Q: What does DD-r2SCAN give for the point defect Al_Zr in HfZrO4 (HZO) (space group Pc) (net spin 1 μB at charge 0 and 0 μB at charge -1) (remark: the same atoms are lower as another defect)?
A: The transition level above valence band (0/-1) is 1.46 eV and the transition level below conduction band (0/-1) is 4.87 eV.

Q: What does r2SCAN+rVV10 give for a C atom (in a molecule with no bond to the surface; bonded to H, C and N; 0.2 Å above the adsorbate-free surface's top heavy atom) of intact adsorbed imidazole on (101) surface of α-cristobalite SiO2 bearing 2.4 trimethylsiloxy and 2.4 OH groups per square nanometer (coverage 0.61 per nm²) (remark: one of several forms of this termination)?
A: The bond length C-H is 1.08 Å, the bond length C-C is 1.37 Å and the bond length C-N is 1.37 Å.